4H-SiC (P63mc), Au on Si's site, 4H polytype, charge 0, spin 3/2, on the hexagonal site of Si, about C3v symmetry, nucleus: Si with 4 C at 1.85 to 1.89 Å, 3.11 Å from the atom with the most spin, mean of 6 alike; r2SCAN on HSE06 geometries (remark: the isotropic part lacks core polarization); isotropic ²⁹Si hyperfine coupling a 3.26 MHz; axial ²⁹Si hyperfine coupling b (A∥ = a + 2b) -0.29 MHz
β-Si3N4 (P63/m), Si on N's site next to Ti on Si's site, charge +3, spin 1, on the N site with 3 Si at a mean 1.74 Å, about Cs symmetry, nucleus: Si with 4 N at 1.67 to 1.88 Å and 1 Si at 2.50 Å, 2.95 Å from the atom with the most spin; r2SCAN on HSE06 geometries (remark: the isotropic part lacks core polarization); isotropic ²⁹Si hyperfine coupling a -4.29 MHz; axial ²⁹Si hyperfine coupling b (A∥ = a + 2b) -0.39 MHz